Relaxed structures from a DFT study of these cases:
- interstitial O in Al5W (P6322)
- interstitial O next to a vacancy of Al in Al5W (P6322)
- interstitial O next to a vacancy of W in Al5W (P6322)

They can include metastable forms and reference structures, such as a clean host or a free molecule. Learned potentials proposed many of the starting structures, and made any amorphous part.

A periodic cell (Al180OW36), relaxed in r2SCAN:
217
Lattice="14.607 0 0 -7.3035 12.65 0 0 0 17.6692" pbc="T T T"
Al 3.238 0 0.003
Al 8.086 0 0
Al 5.693 1.422 0
Al -1.619 2.805 0.003
Al 8.113 2.8 0.003
Al 5.672 4.224 0.003
Al 10.529 4.219 0
Al 0.791 4.27 0.013
Al -1.614 5.641 0.002
Al 3.261 5.647 0
Al 8.126 5.626 0.003
Al -4.043 7.003 0
Al 5.688 7.009 0
Al 3.225 8.432 0.002
Al -4.001 9.83 0.013
Al 5.684 9.846 0.003
Al -1.611 11.227 0.002
Al 3.21 11.2 0.013
O 0 0 0.142
Al 0 0 2.163
Al 9.736 0.004 2.212
Al 2.427 1.395 2.208
Al 7.303 1.406 2.211
Al 12.185 1.405 2.208
W 4.87 2.809 2.209
W 9.74 2.813 2.209
W 0.005 2.851 2.229
Al -2.433 4.224 2.216
Al 2.439 4.217 2.212
Al 7.304 4.217 2.218
Al -0.004 5.637 2.215
Al 4.87 5.622 2.211
Al 9.738 5.622 2.211
W -2.435 7.029 2.21
W 2.433 7.027 2.21
W 7.301 7.028 2.209
Al 0 8.433 2.216
Al 4.862 8.431 2.216
Al 9.736 8.43 2.212
Al -2.42 9.835 2.215
Al 2.424 9.828 2.215
Al 7.298 9.85 2.208
W -4.837 11.22 2.229
W 0.001 11.244 2.21
W 4.832 11.229 2.229
Al -2.429 12.645 2.216
Al 6.515 0.001 4.421
Al 11.378 0.005 4.42
Al -0.814 1.422 4.411
Al 4.045 1.417 4.416
Al 8.917 1.424 4.419
Al 1.619 2.794 4.42
Al 6.482 2.794 4.42
Al 11.358 2.795 4.416
Al -0.795 4.222 4.426
Al 4.078 4.216 4.419
Al 8.947 4.216 4.42
Al -3.258 5.642 4.421
Al 1.612 5.634 4.418
Al 6.482 5.64 4.42
Al -0.825 7.015 4.424
Al 4.046 7.008 4.421
Al 8.916 7.011 4.419
Al -3.23 8.437 4.418
Al 1.641 8.428 4.424
Al 6.508 8.439 4.416
Al -0.816 9.857 4.424
Al 4.045 9.85 4.426
Al 8.914 9.851 4.42
Al -3.249 11.228 4.426
Al 1.618 11.229 4.418
Al 6.479 11.235 4.411
Al -5.665 12.644 4.411
Al 0 0 6.622
Al 4.871 0.001 6.626
Al 9.738 0 6.625
W 2.434 1.403 6.626
W 7.305 1.407 6.629
W 12.175 1.407 6.626
Al 0 2.811 6.628
Al 4.869 2.81 6.626
Al 9.739 2.812 6.626
Al -2.436 4.218 6.626
Al 2.435 4.216 6.625
Al 7.304 4.217 6.628
W 0 5.623 6.628
W 4.87 5.621 6.629
W 9.736 5.622 6.629
Al -2.436 7.029 6.628
Al 2.434 7.026 6.628
Al 7.302 7.028 6.626
Al -4.869 8.433 6.625
Al 0 8.433 6.631
Al 4.869 8.431 6.626
W -2.434 9.839 6.628
W 2.434 9.839 6.628
W 7.302 9.84 6.626
Al -4.869 11.245 6.628
Al 0.002 11.245 6.628
Al 4.869 11.245 6.628
Al 3.228 0 8.834
Al 8.097 0 8.835
Al 12.964 -0.001 8.832
Al 0.821 1.423 8.832
Al 5.691 1.422 8.835
Al 10.558 1.422 8.832
Al -1.614 2.796 8.834
Al 3.256 2.796 8.832
Al 8.126 2.795 8.834
Al 0.792 4.217 8.835
Al 5.661 4.216 8.834
Al 10.53 4.217 8.835
Al -1.614 5.639 8.835
Al 3.255 5.638 8.835
Al 8.124 5.64 8.834
Al -4.048 7.012 8.835
Al 0.821 7.011 8.836
Al 5.69 7.011 8.835
Al -1.643 8.434 8.836
Al 3.227 8.433 8.835
Al 8.096 8.432 8.832
Al -4.048 9.855 8.835
Al 0.822 9.856 8.836
Al 5.689 9.855 8.834
Al -6.481 11.227 8.832
Al -1.613 11.228 8.835
Al 3.256 11.228 8.835
Al 0 0 11.03
Al 4.87 0 11.042
Al 9.737 -0.001 11.043
Al 2.437 1.41 11.037
Al 7.305 1.405 11.042
Al 12.168 1.405 11.037
W -0.001 2.81 11.043
W 4.87 2.812 11.042
W 9.737 2.811 11.042
Al -2.435 4.218 11.042
Al 2.434 4.218 11.043
Al 7.304 4.217 11.038
Al 0 5.622 11.043
Al 4.868 5.621 11.042
Al 9.738 5.624 11.042
W -2.434 7.029 11.043
W 2.434 7.028 11.043
W 7.304 7.027 11.042
Al -4.868 8.433 11.043
Al 0 8.433 11.042
Al 4.868 8.432 11.042
Al -2.434 9.839 11.043
Al 2.435 9.839 11.043
Al 7.306 9.835 11.037
W -4.869 11.246 11.043
W 0.001 11.244 11.043
W 4.87 11.244 11.043
Al 1.652 0.009 13.236
Al 4.054 1.424 13.246
Al 13.773 1.426 13.236
Al 6.488 2.794 13.247
Al 11.347 2.799 13.246
Al 8.944 4.222 13.247
Al 6.479 5.635 13.247
Al 6.51 8.427 13.246
Al 6.485 11.215 13.236
Al 6.514 0 13.25
Al 8.921 1.421 13.252
Al 1.609 2.799 13.25
Al -0.795 4.217 13.252
Al 4.074 4.214 13.252
Al -3.257 5.641 13.25
Al 1.613 5.64 13.252
Al -0.821 7.011 13.25
Al 4.047 7.009 13.25
Al 8.916 7.015 13.252
Al -3.226 8.434 13.252
Al 1.643 8.433 13.25
Al -5.684 9.857 13.25
Al -0.821 9.856 13.25
Al 4.049 9.853 13.252
Al -3.254 11.23 13.252
Al 1.613 11.227 13.252
Al 4.075 12.644 13.25
Al 0 0 15.401
W 2.452 1.42 15.446
W 12.151 1.414 15.446
W 7.307 9.816 15.446
Al 4.873 0.005 15.457
W 7.305 1.406 15.46
Al -0.01 2.8 15.46
Al 4.881 2.814 15.456
Al 9.729 2.82 15.456
Al 2.43 4.218 15.46
Al 7.304 4.217 15.455
Al 12.166 4.218 15.457
W -0.002 5.621 15.461
W 4.869 5.621 15.46
W 9.737 5.623 15.46
Al -2.434 7.028 15.46
Al 2.434 7.028 15.46
Al 7.3 7.016 15.456
Al -4.866 8.436 15.46
Al 0 8.433 15.453
Al 4.871 8.427 15.457
W -2.434 9.841 15.461
W 2.436 9.837 15.461
Al 0 11.244 15.46
Al 4.884 11.241 15.46
Al -4.874 11.259 15.46
Al 2.435 12.646 15.46
Al 10.516 1.449 17.66
Al 0.908 1.58 17.66
Al 3.3 2.818 17.66
Al 0.822 7.025 17.667
Al -1.631 8.426 17.667
Al 8.094 8.383 17.66
Al 0.809 9.85 17.667
Al -6.389 11.073 17.66
Al 5.481 12.646 17.66

A periodic cell (Al179OW36), relaxed in r2SCAN:
216
Lattice="14.607 0 0 -7.3035 12.65 0 0 0 17.6692" pbc="T T T"
Al 3.226 0 0.001
Al 12.976 0.003 0.012
Al 0.816 1.411 0.012
Al 5.683 1.417 0
Al 10.566 1.421 0.002
Al -1.614 2.794 0.004
Al 3.246 2.788 0.006
Al 8.123 2.794 -0.002
Al 0.794 4.214 0.001
Al 5.66 4.211 -0.001
Al 10.534 4.218 0.002
Al -1.614 5.635 0.001
Al 3.253 5.633 0
Al 8.126 5.635 -0.001
Al -4.049 7.012 0.003
Al -1.643 8.435 0
Al 8.1 8.436 0.004
Al -4.053 9.851 -0.001
Al 8.117 11.234 0.013
Al 2.42 1.387 2.221
Al 7.295 1.406 2.206
Al 12.19 1.399 2.233
W 0.002 2.824 2.208
W 4.864 2.807 2.209
W 9.732 2.812 2.2
Al -2.434 4.215 2.215
Al 2.433 4.214 2.215
Al 7.304 4.215 2.209
Al 0 5.622 2.211
Al 4.868 5.615 2.207
Al 9.738 5.622 2.21
W -2.43 7.026 2.208
W 2.429 7.028 2.2
W 7.307 7.02 2.203
Al -4.869 8.432 2.22
Al -0.004 8.433 2.207
Al 4.872 8.421 2.194
Al -2.439 9.841 2.211
Al 2.427 9.835 2.196
Al 7.306 9.843 2.212
W -4.86 11.237 2.205
W -0.01 11.24 2.199
W 4.864 11.226 2.202
Al -2.44 12.644 2.216
Al 2.407 12.648 2.172
Al 7.305 12.636 2.281
Al 11.297 0.002 4.345
Al 6.509 -0.001 4.416
Al 4.053 1.415 4.414
Al 8.917 1.428 4.414
Al 1.62 2.792 4.424
Al 6.484 2.796 4.418
Al 11.354 2.789 4.412
Al -0.785 4.212 4.424
Al 4.069 4.206 4.422
Al 8.947 4.221 4.416
Al -3.259 5.643 4.42
Al 1.618 5.641 4.417
Al 6.484 5.632 4.416
Al -0.821 7.01 4.42
Al 4.048 7.002 4.408
Al 8.912 7.025 4.422
Al -3.234 8.435 4.417
Al 1.64 8.434 4.417
Al 6.504 8.425 4.407
Al 4.049 9.81 4.38
Al -0.831 9.86 4.415
Al 8.908 9.864 4.432
Al -3.286 11.236 4.43
Al 1.605 11.231 4.405
Al 1.581 0 4.498
Al -0.779 1.43 4.478
Al 6.53 11.247 4.48
O 5.468 12.469 5.481
Al 4.865 -0.001 6.627
Al 9.714 0.021 6.646
W 7.304 1.409 6.628
W 2.519 1.461 6.627
Al 0.013 2.761 6.623
Al 4.87 2.812 6.628
Al 9.725 2.834 6.628
Al -2.437 4.234 6.632
Al 2.436 4.221 6.63
Al 7.3 4.219 6.629
W 0 5.62 6.629
W 4.869 5.615 6.628
W 9.735 5.631 6.629
Al -2.433 7.034 6.629
Al 2.438 7.031 6.626
Al 7.307 7.013 6.628
Al -4.861 8.433 6.626
Al 0.003 8.44 6.627
Al 4.88 8.399 6.619
W 7.309 9.716 6.637
W -2.434 9.844 6.626
W 2.478 9.868 6.612
Al -4.943 11.286 6.624
Al 0.004 11.251 6.624
W 12.085 1.509 6.681
Al 4.945 11.129 6.683
Al 0.781 1.376 8.739
Al -6.51 11.276 8.749
Al 3.204 0.007 8.821
Al 8.09 0.004 8.845
Al 5.677 1.419 8.833
Al -1.603 2.792 8.837
Al 3.251 2.804 8.843
Al 8.114 2.801 8.843
Al 0.794 4.197 8.829
Al 5.661 4.218 8.839
Al 10.542 4.208 8.831
Al -1.612 5.644 8.841
Al 3.254 5.644 8.839
Al 8.13 5.632 8.841
Al -4.039 7.01 8.84
Al 0.824 7.011 8.836
Al 5.697 7.014 8.837
Al -1.643 8.443 8.836
Al 3.241 8.441 8.835
Al 8.117 8.419 8.847
Al -4.069 9.875 8.82
Al 0.839 9.863 8.83
Al -1.615 11.233 8.834
Al 3.283 11.252 8.835
Al 5.695 12.642 8.801
Al 10.549 1.437 8.857
Al 5.724 9.834 8.865
Al 0.006 0.001 10.994
Al 4.862 0.003 11.031
Al 2.414 1.405 11.027
Al 7.3 1.408 11.047
Al 12.183 1.397 11.043
W 0.002 2.815 11.041
W 4.869 2.813 11.046
W 9.737 2.814 11.049
Al -2.434 4.218 11.037
Al 2.431 4.219 11.04
Al 7.303 4.22 11.047
Al 0.003 5.622 11.043
Al 4.869 5.624 11.046
Al 9.742 5.624 11.046
W 7.306 7.03 11.048
Al -4.86 8.439 11.039
Al 0.003 8.437 11.04
Al 4.87 8.429 11.047
Al -2.437 9.842 11.039
Al 2.439 9.842 11.04
Al 7.324 9.858 11.04
W -4.866 11.245 11.04
W 0.003 11.242 11.046
W 4.869 11.241 11.049
Al 2.436 12.648 11.049
W -2.428 7.035 11.051
W 2.432 7.03 11.05
Al 1.635 0.002 13.244
Al 6.506 0.002 13.248
Al -0.816 1.414 13.245
Al 4.04 1.418 13.244
Al 1.615 2.794 13.249
Al 6.515 8.443 13.248
Al -0.824 9.853 13.249
Al -3.256 11.232 13.25
Al 6.492 11.235 13.247
Al 11.384 0.001 13.255
Al 8.917 1.422 13.252
Al 6.48 2.797 13.253
Al 11.358 2.793 13.25
Al -0.793 4.215 13.252
Al 4.073 4.218 13.251
Al 8.945 4.218 13.254
Al -3.252 5.636 13.252
Al 1.614 5.636 13.254
Al 6.484 5.641 13.254
Al -0.816 7.011 13.252
Al 4.048 7.013 13.254
Al 8.922 7.014 13.251
Al -3.227 8.435 13.254
Al 1.641 8.436 13.251
Al -5.685 9.855 13.254
Al 4.052 9.855 13.254
Al 1.614 11.229 13.253
Al 0.003 0 15.464
Al 4.866 0.001 15.458
Al 9.739 0 15.458
W 2.435 1.406 15.46
W 7.303 1.405 15.46
W 12.172 1.406 15.464
Al 0.001 2.807 15.461
Al 4.865 2.808 15.46
Al 9.74 2.811 15.46
Al -2.432 4.215 15.461
Al 2.433 4.213 15.462
Al 7.302 4.216 15.461
W 0.001 5.621 15.462
W 4.868 5.622 15.461
W 9.739 5.622 15.461
Al -2.434 7.026 15.462
Al 2.434 7.026 15.459
Al 7.306 7.029 15.459
Al -4.868 8.433 15.463
Al -0.001 8.432 15.458
Al 4.872 8.433 15.458
W -2.434 9.839 15.46
W 2.434 9.838 15.459
W 7.308 9.837 15.462
Al -4.872 11.247 15.461
Al -0.003 11.244 15.456
Al 4.877 11.247 15.462
Al 0.817 7.011 17.667
Al 5.692 7.007 17.666
Al 3.229 8.432 17.664
Al 0.817 9.851 17.663
Al 5.695 9.851 17.667
Al -1.622 11.228 17.667
Al 3.26 11.224 17.662
Al 0.783 12.648 17.659

A periodic cell (Al179OW36), relaxed in r2SCAN:
216
Lattice="14.607 0 0 -7.3035 12.65 0 0 0 17.6692" pbc="T T T"
Al 3.231 0.006 0.004
Al 8.099 0 -0.001
Al 0.812 1.416 0.018
Al 5.69 1.42 0.001
Al 10.568 1.414 0.008
Al 3.244 2.791 0.008
Al 12.987 2.795 0.004
Al 10.532 4.218 0.001
Al -1.614 5.634 -0.001
Al 3.254 5.636 -0.001
Al -4.05 7.014 -0.001
Al 5.688 7.012 0.001
Al 3.232 8.435 -0.001
Al 8.098 8.445 0.008
Al 5.693 9.849 0.004
Al -6.483 11.239 0.018
Al -1.618 11.231 -0.001
Al 5.671 12.645 0.018
Al 4.875 -0.001 2.214
Al 2.419 1.395 2.226
Al 7.308 1.404 2.207
Al 12.19 1.397 2.226
W 4.869 2.812 2.206
W 9.737 2.81 2.206
W -0.007 2.85 2.199
Al -2.437 4.222 2.214
Al 2.431 4.218 2.215
Al 7.304 4.217 2.2
Al 0 5.633 2.207
Al 4.866 5.619 2.207
Al 9.737 5.627 2.207
W -2.431 7.032 2.203
W 2.429 7.029 2.203
W 7.304 7.028 2.206
Al -4.866 8.436 2.215
Al 0 8.433 2.205
Al 4.866 8.429 2.214
Al -2.425 9.833 2.207
Al 2.425 9.834 2.207
Al 7.302 9.858 2.226
W -4.831 11.231 2.199
W 0.002 11.24 2.203
W 4.839 11.218 2.199
Al 2.435 12.646 2.215
Al 0 0 2.294
O 0 0 4.253
Al 4.107 1.443 4.42
Al 8.928 1.421 4.424
Al 1.615 2.803 4.434
Al 6.503 2.8 4.411
Al 11.304 2.836 4.42
Al -0.792 4.247 4.417
Al 4.07 4.208 4.424
Al 8.931 4.232 4.411
Al 1.615 5.638 4.418
Al 6.477 5.619 4.411
Al -3.261 5.653 4.416
Al -0.821 7.021 4.421
Al 4.038 6.999 4.416
Al 8.913 7.021 4.424
Al -3.228 8.433 4.418
Al 1.634 8.429 4.421
Al 6.499 8.372 4.42
Al 4.021 9.841 4.417
Al -5.683 9.85 4.434
Al -0.813 9.851 4.421
Al -3.229 11.212 4.417
Al 1.614 11.23 4.418
Al -0.777 12.648 4.416
Al 4.068 12.647 4.434
Al 1.787 0.02 4.504
Al 13.696 1.538 4.504
Al 6.427 11.092 4.504
Al 9.727 0.005 6.636
W 7.301 1.408 6.628
W 2.56 1.477 6.639
W 12.048 1.479 6.639
Al 0.012 2.72 6.627
Al 4.889 2.827 6.632
Al 9.715 2.821 6.632
Al -2.431 4.22 6.625
Al 2.444 4.223 6.636
Al 7.304 4.217 6.633
W 0.003 5.613 6.627
W 4.872 5.623 6.628
W 9.737 5.619 6.628
Al -2.434 7.028 6.629
Al 2.434 7.028 6.629
Al 7.307 7.003 6.632
Al 0 8.433 6.635
Al 4.864 8.435 6.625
Al 9.739 8.422 6.636
W 7.302 9.695 6.639
W -2.444 9.841 6.627
W 2.441 9.846 6.627
Al 0 11.244 6.629
Al -4.954 11.28 6.627
Al 4.942 11.301 6.627
Al -2.433 12.645 6.625
Al 13.014 0.014 8.743
Al 0.808 1.372 8.743
Al 8.088 11.264 8.743
Al 5.671 1.418 8.831
Al 10.54 1.418 8.849
Al -1.604 2.782 8.82
Al 3.261 2.813 8.849
Al 8.111 2.794 8.845
Al 0.794 4.189 8.822
Al 5.667 4.229 8.845
Al 10.543 4.202 8.831
Al -1.613 5.634 8.836
Al 3.258 5.648 8.842
Al 8.132 5.627 8.845
Al -4.041 7.005 8.842
Al 0.82 7.007 8.838
Al 5.696 7.029 8.831
Al -1.646 8.437 8.838
Al 3.231 8.436 8.836
Al 8.109 8.419 8.849
Al -4.072 9.868 8.822
Al 0.826 9.857 8.838
Al 5.696 9.87 8.82
Al -1.618 11.23 8.836
Al 3.279 11.243 8.822
Al -4.092 12.649 8.82
Al 0.784 12.647 8.842
Al 0 0 10.984
Al 4.861 0.002 11.031
Al 2.416 1.404 11.028
Al 7.298 1.403 11.046
Al 12.183 1.391 11.028
W 0.002 2.81 11.036
W 4.869 2.813 11.049
W 9.737 2.811 11.049
Al 2.431 4.221 11.038
Al 7.304 4.217 11.05
Al 12.175 4.209 11.031
Al 0.003 5.618 11.04
Al 4.87 5.629 11.046
Al 9.743 5.619 11.046
W 7.305 7.027 11.049
Al -4.864 8.434 11.038
Al 0 8.433 11.043
Al 4.875 8.439 11.031
Al -2.439 9.838 11.04
Al 2.437 9.843 11.04
Al 7.311 9.856 11.028
W -4.871 11.243 11.036
W 4.869 11.247 11.036
Al 2.432 12.645 11.038
W -2.429 7.029 11.052
W 2.431 7.032 11.052
W -0.002 11.239 11.052
Al 1.632 0.002 13.241
Al 6.503 0 13.25
Al 11.379 0.001 13.248
Al 4.039 1.418 13.246
Al 8.916 1.417 13.249
Al 13.789 1.413 13.241
Al 1.614 2.795 13.248
Al 11.359 2.789 13.246
Al -0.794 4.213 13.248
Al 4.073 4.22 13.249
Al -3.252 5.632 13.25
Al 4.052 7.018 13.25
Al 8.921 7.013 13.249
Al 6.512 8.443 13.246
Al -5.69 9.854 13.248
Al 4.052 9.856 13.248
Al -3.258 11.231 13.248
Al 6.489 11.235 13.241
Al 6.48 2.795 13.253
Al 8.946 4.214 13.253
Al 1.616 5.637 13.254
Al 6.484 5.64 13.253
Al -0.816 7.009 13.251
Al -3.229 8.432 13.254
Al 1.641 8.438 13.251
Al -0.825 9.852 13.251
Al 1.614 11.231 13.254
Al 0 0 15.463
Al 4.866 0.001 15.46
Al 9.74 0.001 15.461
W 2.432 1.406 15.462
W 7.303 1.406 15.459
W 12.173 1.403 15.462
Al -0.001 2.806 15.459
Al 4.864 2.81 15.46
Al 9.741 2.808 15.46
Al -2.433 4.213 15.46
Al 2.434 4.215 15.461
Al 7.304 4.217 15.458
W 0 5.622 15.459
W 4.87 5.623 15.459
W 9.738 5.621 15.459
Al -2.435 7.026 15.459
Al 2.437 7.028 15.459
Al 7.305 7.032 15.46
Al -4.87 8.435 15.461
Al 0 8.433 15.456
Al 4.871 8.436 15.46
W -2.435 9.839 15.459
W 2.435 9.839 15.459
W 7.305 9.841 15.462
Al -4.873 11.248 15.459
Al -0.002 11.246 15.459
Al 4.874 11.247 15.459
Al 8.126 2.795 17.666
Al 0.796 4.219 17.666
Al 5.661 4.215 17.666
Al 8.124 5.64 17.666
Al 0.821 7.014 17.664
Al -1.639 8.432 17.664
Al -4.047 9.851 17.666
Al 0.819 9.854 17.664
Al 3.251 11.23 17.666

A periodic cell (Al179OW36), relaxed in r2SCAN:
216
Lattice="14.607 0 0 -7.3035 12.65 0 0 0 17.6692" pbc="T T T"
Al 3.232 -0.001 0.002
Al 12.97 0.003 0.006
Al 0.822 1.416 0.013
Al 10.563 1.419 0
Al -1.611 2.796 0.011
Al 3.254 2.792 0.009
Al 0.799 4.216 0.019
Al 10.534 4.217 0.004
Al -1.615 5.634 0.007
Al 3.252 5.624 0.01
Al 8.125 5.637 -0.001
Al 0.817 7.004 0.009
Al 5.687 7.009 -0.001
Al 10.555 7.013 -0.001
Al -1.641 8.433 -0.001
Al 8.094 8.435 0.001
Al -4.05 9.854 -0.002
Al -6.487 11.234 0.004
Al 9.737 -0.001 2.207
Al 14.6 0.007 2.239
Al 2.446 1.393 2.214
Al 7.31 1.4 2.205
Al 12.174 1.404 2.215
W -0.001 2.803 2.239
W 4.9 2.791 2.187
W 9.73 2.808 2.204
Al 7.307 4.213 2.206
Al 12.165 4.217 2.227
Al -0.011 5.611 2.242
Al 4.874 5.613 2.204
Al 9.736 5.622 2.209
W -2.447 7.035 2.201
W 2.44 7.037 2.204
W 7.3 7.026 2.21
Al -0.005 8.434 2.207
Al 4.871 8.436 2.202
Al 9.734 8.434 2.209
Al -2.436 9.839 2.207
Al 2.436 9.841 2.204
Al 7.3 9.845 2.21
W -4.868 11.238 2.208
W 0.003 11.24 2.201
W 4.866 11.239 2.202
Al -2.425 12.638 2.206
Al 2.444 4.182 2.257
Al 1.647 -0.001 4.433
Al 6.512 0 4.41
Al 4.064 1.415 4.406
Al 8.928 1.422 4.418
Al 6.493 2.787 4.409
Al 11.346 2.796 4.422
Al 4.093 4.186 4.403
Al 8.945 4.217 4.418
Al -3.245 5.635 4.424
Al 6.475 5.637 4.419
Al 1.634 5.74 4.395
Al -0.834 7.017 4.413
Al 4.06 7.017 4.405
Al 8.918 7.011 4.42
Al -3.233 8.439 4.417
Al 6.511 8.439 4.417
Al 1.633 8.458 4.417
Al -5.693 9.858 4.419
Al -0.829 9.862 4.415
Al 4.05 9.859 4.415
Al -3.264 11.242 4.425
Al 1.611 11.235 4.415
Al 6.481 11.249 4.431
Al 4.067 12.641 4.411
Al -0.831 1.44 4.464
Al 1.6 2.739 4.472
Al -0.789 4.202 4.459
O 0.977 4.292 5.409
Al 9.738 0.004 6.626
Al 0.004 0.114 6.614
W 2.538 1.34 6.637
W 7.31 1.408 6.625
W 12.1 1.374 6.617
Al 4.888 2.791 6.623
Al 9.736 2.814 6.625
Al -2.39 4.186 6.623
Al 7.3 4.216 6.627
W 4.83 5.608 6.619
W 9.74 5.621 6.628
Al -2.448 7.046 6.63
Al 7.296 7.027 6.626
Al 2.43 7.057 6.636
Al 4.862 8.437 6.625
Al 9.731 8.438 6.628
Al -0.015 8.465 6.632
W -2.444 9.847 6.63
W 2.432 9.839 6.628
W 7.298 9.845 6.625
Al -4.871 11.239 6.627
Al 0 11.252 6.629
Al 4.871 11.252 6.623
Al -2.42 12.642 6.628
Al 2.433 4.089 6.684
W -0.048 5.764 6.692
Al 0.82 1.47 8.746
Al -1.569 2.803 8.741
Al 8.099 0.003 8.84
Al 12.97 0.016 8.811
Al 5.688 1.415 8.836
Al 10.553 1.427 8.835
Al 3.27 2.769 8.85
Al 8.122 2.797 8.838
Al 0.775 4.22 8.806
Al 5.652 4.217 8.835
Al 10.54 4.207 8.825
Al -1.624 5.648 8.835
Al 3.226 5.632 8.825
Al 8.125 5.638 8.835
Al 5.678 7.005 8.832
Al 10.549 7.014 8.839
Al -1.638 8.424 8.83
Al 3.231 8.442 8.844
Al 8.088 8.438 8.834
Al -4.05 9.85 8.84
Al 0.819 9.869 8.846
Al 5.691 9.864 8.831
Al -1.609 11.226 8.844
Al 3.261 11.241 8.83
Al -6.48 11.254 8.814
Al -4.061 12.628 8.844
Al 0.814 7.051 8.857
Al 0.01 0.015 10.999
Al 4.872 0.001 11.046
Al 9.741 0.003 11.041
Al 2.427 1.4 11.037
Al 7.304 1.407 11.047
Al 12.18 1.416 11.024
W 0.003 2.813 11.013
W 4.873 2.81 11.049
W 9.732 2.812 11.047
Al 2.424 4.217 11.015
Al 7.3 4.218 11.043
Al 12.179 4.2 11.006
Al -0.001 5.624 11.046
Al 4.861 5.622 11.04
Al 9.741 5.617 11.043
W -2.436 7.028 11.045
W 2.433 7.035 11.049
W 7.301 7.029 11.043
Al -0.005 8.444 11.049
Al 4.873 8.436 11.042
Al 9.735 8.433 11.044
Al -2.434 9.839 11.048
Al 2.436 9.846 11.047
Al 7.306 9.848 11.037
W -4.868 11.241 11.048
W 4.871 11.248 11.038
W 0.002 11.25 11.057
Al 1.638 0.001 13.247
Al 11.384 0.007 13.244
Al -0.816 1.42 13.237
Al 1.616 2.799 13.242
Al 11.356 2.796 13.244
Al -0.794 4.215 13.243
Al 4.068 4.218 13.248
Al 1.615 5.635 13.25
Al 6.479 5.637 13.249
Al 11.356 5.629 13.245
Al 6.513 8.437 13.249
Al 6.489 11.238 13.241
Al 6.509 0.003 13.256
Al 4.043 1.42 13.25
Al 8.918 1.42 13.252
Al 6.482 2.797 13.254
Al 8.945 4.217 13.253
Al -0.818 7.01 13.254
Al 4.048 7.013 13.252
Al 8.919 7.009 13.25
Al -3.228 8.43 13.254
Al 1.642 8.436 13.254
Al -5.69 9.855 13.252
Al -0.821 9.855 13.258
Al 4.052 9.859 13.251
Al -3.254 11.228 13.253
Al 1.618 11.232 13.255
Al 0.001 0.004 15.459
Al 9.743 0.001 15.458
W 2.435 1.406 15.463
W 7.306 1.406 15.46
W 12.176 1.407 15.459
Al 0.003 2.811 15.463
Al 4.865 2.811 15.458
Al 9.743 2.812 15.459
Al -2.43 4.213 15.459
Al 2.432 4.214 15.466
Al 7.305 4.217 15.459
W 0.001 5.619 15.466
W 4.868 5.621 15.46
W 9.741 5.621 15.461
Al -2.434 7.023 15.46
Al 2.434 7.022 15.463
Al 7.304 7.028 15.459
Al -4.87 8.433 15.46
Al 0.002 8.428 15.463
Al 4.87 8.434 15.458
W -2.436 9.836 15.461
W 2.437 9.838 15.46
W 7.304 9.84 15.459
Al -4.871 11.245 15.46
Al 0.002 11.243 15.461
Al 4.874 11.248 15.455
Al -2.436 12.649 15.459
Al 5.694 1.412 17.662
Al 8.124 2.795 17.666
Al 5.667 4.214 17.663
Al 3.229 8.43 17.666
Al 0.823 9.849 17.667
Al 5.69 9.856 17.664
Al -1.613 11.224 17.665
Al 3.255 11.229 17.666
Al 0.798 12.646 17.664
